DFT results

rocksalt YP
functional: r2SCAN+rVV10
net magnetic moment μ: 0.00 μB/atom

Cs2CuSbBr6 (No. 156)
functional: HSEsol
net magnetic moment μ: 0.00 μB/atom

KLaBiScO6 (F-43m)
functional: r2SCAN
net magnetic moment μ: 0.00 μB/atom

Na2BeGe3 (No. 59)
functional: r2SCAN+rVV10
net magnetic moment μ: 0.00 μB/atom

TlSnF3 (Cmcm)
functional: r2SCAN+rVV10
net magnetic moment μ: 0.00 μB/atom

Sr2FeTiO6 (No. 166)
functional: r2SCAN+U
net magnetic moment μ: 0.40 μB/atom

Th2OsTe (No. 194)
functional: PBE
net magnetic moment μ: 0.00 μB/atom

BiBO3 (No. 14)
functional: HSE06
net magnetic moment μ: 0.00 μB/atom